Simulation summary

| compound | symmetry | case | theory | remark | result |
|---|---|---|---|---|---|
| bare W(100) | - | one impact of a neutral 15 eV He atom, incident along the normal, on a line that passes 0.90 Å from W at the top and 1.31 Å from W 1.5 Å below the top, slab at 0 K, depths below the host's highest atom, negative above it | r²SCAN molecular dynamics | one trajectory, not a mean | kinetic energy (KE) of the substrate atoms at a simulation time of 0.5 fs 0.00 eV; kinetic energy (KE) of the substrate atoms at a simulation time of 2.9 fs 0.00 eV; kinetic energy (KE) of the substrate atoms at a simulation time of 5.3 fs 0.00 eV; kinetic energy (KE) of the substrate atoms at a simulation time of 7.8 fs 0.00 eV; kinetic energy (KE) of the substrate atoms at a simulation time of 10.6 fs 0.06 eV; kinetic energy (KE) of the substrate atoms at a simulation time of 11.2 fs 0.12 eV |
| amorphous In-Ga-Zn-O (In:Ga:Zn = 2:1:1) | - | O atom (bonded to 2 In, 1 Ga and 1 Zn; 3.19 Å from the defect) at an O vacancy (charge +2; the missing O was bonded to 2 In and 2 Zn; nearest metals Zn at 2.2 Å, Zn at 2.4 Å, In at 2.5 Å, In at 2.7 Å and Ga at 2.9 Å) | DFT-r2SCAN | such values missed their lab check; a learned potential made the glass; includes a lasting rearrangement of the glass | C_Q (e²qQ/h) of ¹⁷O 3.90 MHz; quadrupolar asymmetry 0.49 |
| AlP | F-43m | 30° Shockley partial, Burgers vector 1/6⟨112⟩, line along ⟨110⟩, glide plane (111), core structure: glide set, with its core atoms paired along the line, dipole array with cores 19 Å apart | DFT-r2SCAN | not checked against measurements | most acute bond angle at the phosphorus core 90 deg; largest bond angle in the P core 125 deg; lowest Voronoi volume change per atom with respect to the bulk, P core -5.3 %; maximum change in atomic Voronoi volume relative to bulk at the P core 8.7 % |
| vapor-phase Ru(C2H4)(CO)2 splitting into neutral Ru(C2H4)(CO) and CO fragments | - | - | ωB97M-V//ωB97X-D3(BJ) | not checked against measurements; a ground state's spin is unsure | bond dissociation energy at 0 K 1.72 eV |
| zircon-type HfSiO4 | - | substitutional aluminum impurity at the silicon site, charge 0, spin 1/2, about Cs symmetry, nucleus: Al with 4 O at 1.70 to 1.82 Å, part of the defect, 1.82 Å from the atom with the most spin | r²SCAN on HSE06 geometries | a lower, rearranged state exists; the isotropic part lacks core polarization | ²⁷Al isotropic hyperfine coupling constant -22.9 MHz; ²⁷Al dipolar hyperfine coupling b (A∥ = a_iso + 2b) 1.08 MHz |
| sinoite (Si2N2O) | - | defect pair of an oxygen-on-nitrogen antisite defect and a silicon vacancy defect, charge 0, spin 1/2, about C1 symmetry, nucleus: N with 1 N at 1.39 Å and 2 Si at 1.79 to 1.89 Å, 1.39 Å from the atom with the most spin | DD-PBE0 on HSE06 geometries | - | isotropic hyperfine parameter A_iso of ¹⁴N 15.5 MHz; axial part b of the ¹⁴N hyperfine interaction (A∥ = a_iso + 2b) 17.9 MHz; ¹⁴N NQCC 4.40 MHz; spin density integrated over the atom's Voronoi cell 0.333 electrons |
| beta-Si3N4 | - | substitutional chromium impurity at the silicon site, charge -2, spin 2, about Cs symmetry, nucleus: Si with 4 N at 1.66 to 1.75 Å, 3.01 Å from the atom with the most spin, mean of 2 alike | r²SCAN on HSE06 geometries | - | spin density integrated over the atom's Voronoi cell 0.013 electrons |
| GaAs (F-43m) with C replacing 3.7% of the As atoms (8.1×10²⁰ cm⁻³) | - | periodic charge-neutral doping, pristine r2SCAN lattice constants, SOC not included | TASK on r²SCAN geometries | not checked against measurements | Fermi level depth below the valence band maximum (undoped host, rigid-band approximation, same hole concentration) 0.263 eV; rigid-band density of states at the Fermi level of the undoped host at the same hole concentration 4.9e+21 per eV per cm³ |
| amorphous InGaZnO4 (cooled at 3 K/ps) | - | O atom (bonded to 2 In, 1 Ga and 1 Zn; 2.53 Å from the defect) at an O vacancy holding one H (charge -1; as H on metal; the missing O was bonded to 1 In and 2 Ga; nearest metals Ga at 1.6 Å, In at 1.6 Å, Ga at 2.2 Å, In at 3.1 Å and Ga at 3.6 Å) | DFT-r2SCAN | not checked against measurements; a learned potential made the glass; metals trap two of the electrons, and in HSE06 such forms are almost never as stable as charge +1; without the cell's charged background, about 0.2 eV higher per unit of positive charge; with the core hole its sign may differ | initial-state O 1s core-level binding energy shift relative to the O average in the defect-free film -0.06 eV; O 1s binding energy shift without final-state effects, relative to the same atom in the absence of the defect -0.28 eV |
| atomic P adsorbed on Si-terminated tetragonal WSi2(112) | - | - | rev-vdW-DF2 | the surface itself rearranges | closest P(ads)–Si(surf) contact 2.20 Å; closest P(ads)–W(surf) contact 2.60 Å |
| orthorhombic MoN | Pnma, no. 62 | neutral nitrogen vacancy defect, reference state for the removed atom: pure N | r²SCAN+rVV10 on rescaled r²SCAN geometries | not checked against measurements; the defect's cell may have distorted, which slightly raises its energy | energy of formation 2.32 eV |
| extra Li atom in low-density amorphous SiO2 | - | Fermi level at the middle of the band gap | PBEsol on r²SCAN geometries | not checked against measurements; the glass is a bond-switching model | thermodynamically stable charge state 1 e |